Computed values

Within DFT (PBEsol), wurtzite AlN (P63mc) (at a pressure of 4 GPa) is found to have a Hill shear modulus of 120.5 GPa, a modulus of elasticity (Hill average) of 305.0 GPa, an elastic modulus C11 of 397.1 GPa, an elastic modulus C12 of 152.6 GPa and an elastic modulus C13 of 122.2 GPa. In the lab, AlN (P63mc) at ambient pressure shows a shear modulus of 137 GPa (ceramic, 298 K), a C12 of 149 GPa and a C13 of 99 GPa. In the lab, AlN (wurtzite, P63mc) at ambient pressure shows a Young's modulus of 300 GPa (ceramic) and a C11 of 410 GPa (300 K).
cubic Ir-Rh compound IrRh3 (Pm-3m) was studied in PET-OMAD-S (machine-learned potential), where its Hill shear modulus equals 196.1 GPa, its modulus of elasticity (Hill average) equals 482.3 GPa, its highest Gamma-point phonon wavenumber of the calculated cell equals 222.8 1/cm, its mixing energy relative to Ir and Rh in the Fm-3m structure equals -7.959 meV per atom, its Poisson's ratio νH in the Hill approximation equals 0.230 and its vL (polycrystal) equals 6.051 km/s.
rocksalt ScS (Fm-3m) (at a pressure of 5 GPa) was studied in PET-OMAD-S (machine-learned potential), where its Hill shear modulus equals 64.82 GPa, its modulus of elasticity (Hill average) equals 166.0 GPa, its elastic modulus C11 equals 323.2 GPa, its elastic modulus C12 equals 27.28 GPa, its elastic modulus C44 equals 34.50 GPa and its Poisson's ratio νH in the Hill approximation equals 0.280.
MoP (P-6m2) was studied in PET-OMAD-S (machine-learned potential), where its Hill shear modulus equals 111.8 GPa, its modulus of elasticity (Hill average) equals 286.5 GPa, its elastic modulus C11 equals 301.5 GPa, its elastic modulus C12 equals 126.4 GPa, its elastic modulus C13 equals 185.7 GPa and its elastic modulus C33 equals 427.4 GPa.